P42/nmc ZrO2(001) on Fm-3m BaO(100) by r²SCAN+rVV10 with HSE06 band edges -> valence band step from the substrate to the film -4.27 eV, conduction band step from the substrate to the film -1.80 eV
ZnGeP2(110) covered by MgSe2(100) by r²SCAN+rVV10 with HSE06 band edges -> valence band step from the substrate to the film -0.50 eV, conduction band step from the substrate to the film 0.30 eV
Pnma Na2S5(011) on I4/mmm BaO2(001) by r²SCAN+rVV10 with HSE06 band edges -> valence band step from the substrate to the film 0.31 eV, conduction band step from the substrate to the film -0.77 eV
cubic CdS(110) covered by CuInSe2(110) by r²SCAN+rVV10 with HSE06 band edges -> valence band step from the substrate to the film 1.14 eV; vs expt.: the interface of CdS with CuInSe2: valence band offset 0.8 eV (CuInSe2's edge is the higher, film, Cu-poor polycrystalline CuInSe2, chemical-bath CdS, S/Se intermixed interface, photoelectron spectroscopy)
SiC(110) (F-43m) covered by La2Zr2O7(110) by r²SCAN+rVV10 with HSE06 band edges -> valence band step from the substrate to the film -1.39 eV, conduction band step from the substrate to the film 1.93 eV
Ga2AsP(001) [zincblende (100)] covered by GaAs(100), lattice match 4 by r²SCAN+rVV10 (remark: not checked against measurements) -> valence band step from the substrate to the film 0.17 eV, conduction band step from the substrate to the film -0.30 eV
rhombohedral GeTe(11-20) covered by PtS(101) by r²SCAN+rVV10 with HSE06 band edges -> valence band step from the substrate to the film -0.87 eV, conduction band step from the substrate to the film -0.01 eV
P41212 TeO2(110) on Pnma YF3(101) by r²SCAN+rVV10 with HSE06 band edges -> valence band step from the substrate to the film 3.84 eV, conduction band step from the substrate to the film -2.35 eV
BaWO4(112) covered by SrH2(100) by r²SCAN+rVV10 with HSE06 band edges -> valence band step from the substrate to the film 2.96 eV, conduction band step from the substrate to the film 0.96 eV
SnF4(001) covered by NdB3O6(10-1) by r²SCAN+rVV10 with HSE06 band edges (remark: 4f levels left out) -> valence band step from the substrate to the film 4.32 eV, conduction band step from the substrate to the film 6.22 eV
HgCdTe2(112) [zincblende (110)] covered by CuAlS2(110) by r²SCAN+rVV10 with HSE06 band edges -> valence band step from the substrate to the film -0.67 eV, conduction band step from the substrate to the film 2.03 eV
CaBr2(110) covered by SrN6(113) by r²SCAN+rVV10 with HSE06 band edges -> valence band step from the substrate to the film 0.55 eV, conduction band step from the substrate to the film -0.42 eV
P42/nmc HfO2(100) on I23 Bi12SiO20(110) by r²SCAN+rVV10 with HSE06 band edges -> valence band step from the substrate to the film -0.83 eV
cubic LaAlO3(110) covered by Y2GeO5(20-1) by r²SCAN+rVV10 with HSE06 band edges -> valence band step from the substrate to the film 0.10 eV, conduction band step from the substrate to the film 1.09 eV
Mg3Sb2(10-11) covered by Ga2Te5(100) by r²SCAN+rVV10 with HSE06 band edges -> valence band step from the substrate to the film -0.52 eV, conduction band step from the substrate to the film 0.46 eV
Sr3SiO5(101) covered by monoclinic ZrO2(11-1) by r²SCAN+rVV10 with HSE06 band edges -> valence band step from the substrate to the film -0.27 eV, conduction band step from the substrate to the film -0.68 eV
SnSe2(0001) covered by tetragonal PbTiO3(100) by r²SCAN+rVV10 with HSE06 band edges -> valence band step from the substrate to the film 0.44 eV, conduction band step from the substrate to the film 2.03 eV
CdGeAs2(101) covered by AgInSe2(101), lattice match 2 by DFT-HSE06 (remark: this method missed its lab check) -> valence band step from the substrate to the film -0.16 eV, conduction band step from the substrate to the film 0.28 eV
Si(110) covered by BiGaO3(001) by r²SCAN+rVV10 with HSE06 band edges -> valence band step from the substrate to the film -1.80 eV, conduction band step from the substrate to the film 0.02 eV
SeO2(100) covered by SiO2(101) (P4_12_12) by r²SCAN+rVV10 with HSE06 band edges -> valence band step from the substrate to the film -1.41 eV, conduction band step from the substrate to the film 1.13 eV
I4/mmm Ba2SnO4(001) on F-43m TaRuSb(110) by r²SCAN+rVV10 with HSE06 band edges -> valence band step from the substrate to the film -3.16 eV, conduction band step from the substrate to the film 0.01 eV
Ba3P14(10-1) covered by La2O2Se(01-11) by r²SCAN+rVV10 with HSE06 band edges -> valence band step from the substrate to the film -0.25 eV, conduction band step from the substrate to the film 0.58 eV
hexagonal Si3N4(10-10) covered by LaTaO4(100) by r²SCAN+rVV10 with HSE06 band edges -> valence band step from the substrate to the film -2.93 eV, conduction band step from the substrate to the film -3.72 eV
LaCrO3(110) covered by Al4CO4(010) by r²SCAN+rVV10 with HSE06 band edges -> valence band step from the substrate to the film -0.82 eV, conduction band step from the substrate to the film -0.02 eV
I-42d ZnSnSb2(100) on I-42d CuInTe2(001), fit 2 by r²SCAN+rVV10 with dielectric-dependent hybrid r²SCAN band edges (remark: not checked against measurements) -> valence band step from the substrate to the film 0.11 eV, conduction band step from the substrate to the film -0.35 eV
MgSb2O6(001) covered by CrBr3(0001) by r²SCAN+rVV10 with HSE06 band edges -> valence band step from the substrate to the film 0.29 eV, conduction band step from the substrate to the film 0.02 eV
PbS(100) covered by Ba2PdF6(100) by r²SCAN+rVV10 with HSE06 band edges -> valence band step from the substrate to the film -3.00 eV
I41/a SrZnF4(101) on Pmc21 InGaN2(010) [wurtzite (10-10)] by r²SCAN+rVV10 with HSE06 band edges -> valence band step from the substrate to the film -3.66 eV, conduction band step from the substrate to the film 2.40 eV
Amm2 BaTiO3(010) on Pnma ThS2(011) by r²SCAN+rVV10 with HSE06 band edges -> valence band step from the substrate to the film -2.17 eV, conduction band step from the substrate to the film -0.31 eV
Ag2BaS2(0001) covered by hexagonal CdSe(0001)A by r²SCAN+rVV10 with HSE06 band edges -> valence band step from the substrate to the film 0.28 eV, conduction band step from the substrate to the film -0.25 eV
Ca4Bi2O(001) covered by InSe(0001) (P6_3/mmc) by r²SCAN+rVV10 with HSE06 band edges -> valence band step from the substrate to the film -1.76 eV, conduction band step from the substrate to the film -1.56 eV
Sb2Se3(100) covered by Cu2CdGeSe4(001) by r²SCAN+rVV10 with HSE06 band edges -> valence band step from the substrate to the film 0.65 eV, conduction band step from the substrate to the film 0.14 eV